LDA+SOC run on intermetallic IrCo (space group Fddd) finished: density of states N(E) averaged over approximately E_F ± 0.4 eV = 1.422 states/eV per atom, largest local magnetic moment (spin contribution) = 0.787 μB, maximum on-site orbital magnetic moment (absolute value) = 0.042 μB
DFT-LDA run on ZrSnPt3Se10 (zirconium tin platinum selenide) (space group P3m1), at a pressure of 1.5 GPa finished: density of states N(E) averaged over approximately E_F ± 0.4 eV = 0.222 states/eV per atom
DFT-LDA run on intermetallic HfV2AlIn3 (space group Fmm2) finished: density of states N(E) averaged over approximately E_F ± 0.4 eV = 0.655 states/eV per atom
HISS run on VTa4NbC6 (vanadium tantalum niobium carbide) (space group P-3m1) finished: density of states N(E) averaged over approximately E_F ± 0.4 eV = 0.258 states/eV per atom
rVV10 run on NbReMo2Se8 (niobium rhenium molybdenum selenide) (space group Pmm2) finished: density of states N(E) averaged over approximately E_F ± 0.4 eV = 0.471 states/eV per atom
BEEF-vdW run on In2ZnCu3Hf3Mg3 (space group Imm2) finished: density of states N(E) averaged over approximately E_F ± 0.4 eV = 0.360 states/eV per atom, ΔE_mix vs. F-43m MgHfCuZn and F-43m MgHfCuIn = -6.564 meV per atom
r2SCAN meta-GGA run on Sc5FeS6 (space group P-31m) (remark: not the ground state) finished: density of states N(E) averaged over approximately E_F ± 0.4 eV = 0.537 states/eV per atom, spin polarization ratio near the Fermi energy = -26.29 %, G_VRH = 58.54 GPa, VRH-averaged elastic modulus E = 147.0 GPa, elastic constant C11 = 153.5 GPa, elastic constant C12 = 49.96 GPa
DFT (PBEsol) run on Ca5Cd (space group P4/mmm) finished: density of states N(E) averaged over approximately E_F ± 0.4 eV = 1.026 states/eV per atom, highest phonon frequency at q = 0 for the cell used in the calculation = 170.9 cm^-1
DFT-LDA run on PtNiSi (platinum nickel silicide) (space group P4/nmm) finished: density of states N(E) averaged over approximately E_F ± 0.4 eV = 0.174 states/eV per atom
rev-vdW-DF2 run on BaMnFeP2 (barium manganese iron phosphide) (space group I-4m2) (remark: doubtful: the result may owe much to the strain of another method's geometry) finished: density of states N(E) averaged over approximately E_F ± 0.4 eV = 0.768 states/eV per atom, largest local magnetic moment (spin contribution) = 2.834 μB
DFT (PBEsol) run on intermetallic Co9Al2Ga (space group Immm) finished: density of states N(E) averaged over approximately E_F ± 0.4 eV = 1.179 states/eV per atom, spin polarization ratio near the Fermi energy = -63.52 %, G_VRH = 71.02 GPa, VRH-averaged elastic modulus E = 191.1 GPa, highest phonon frequency at q = 0 for the cell used in the calculation = 367.8 cm^-1, largest local magnetic moment (spin contribution) = 1.711 μB
PBEsol+SOC run on intermetallic NiCu2 (space group P-3m1) finished: density of states N(E) averaged over approximately E_F ± 0.4 eV = 0.659 states/eV per atom
r²SCAN+D3(BJ)-ATM run on Mg2Lu3In (space group P-3m1) finished: density of states N(E) averaged over approximately E_F ± 0.4 eV = 0.681 states/eV per atom
WC run on Cd3Be3S5Te (space group P3m1) finished: density of states N(E) averaged over approximately E_F ± 0.4 eV = 0.071 states/eV per atom
DFT (PBEsol) run on Rh2Al3 (space group I4/mmm) finished: density of states N(E) averaged over approximately E_F ± 0.4 eV = 0.471 states/eV per atom, highest phonon frequency at q = 0 for the cell used in the calculation = 385.9 cm^-1
revTPSS run on Nb (niobium) (space group Pm-3n) finished: density of states N(E) averaged over approximately E_F ± 0.4 eV = 1.373 states/eV per atom
SG4 run on SrPtSi3 (strontium platinum silicide) (space group Fmm2) finished: density of states N(E) averaged over approximately E_F ± 0.4 eV = 0.296 states/eV per atom
TM run on Y6Sb3Te2Se (space group C2/m) finished: density of states N(E) averaged over approximately E_F ± 0.4 eV = 0.383 states/eV per atom
GFN1-xTB (tight binding) run on Ti2W2S7Se (space group P3m1) (remark: doubtful: it relaxed to a cell whose proportions differ from the given one's by over 8%) finished: density of states N(E) averaged over approximately E_F ± 0.4 eV = 0.534 states/eV per atom
rev-vdW-DF2 run on Sb4Al3PAs6 (space group R3m) finished: density of states N(E) averaged over approximately E_F ± 0.4 eV = 0.194 states/eV per atom
DFT (PBEsol) run on Au3PO4 (space group P-3m1) finished: density of states N(E) averaged over approximately E_F ± 0.4 eV = 0.518 states/eV per atom
vdW-DF-cx run on IrAsO4 (space group I41md) finished: density of states N(E) averaged over approximately E_F ± 0.4 eV = 0.466 states/eV per atom, largest local magnetic moment (spin contribution) = 0.000 μB
HSE12s+SOC run on intermetallic VW (space group R-3m), 4/4 SL finished: density of states N(E) averaged over approximately E_F ± 0.4 eV = 0.713 states/eV per atom
DFT-LDA run on Hf2TaReS4Se4 (space group C2/m) finished: density of states N(E) averaged over approximately E_F ± 0.4 eV = 0.507 states/eV per atom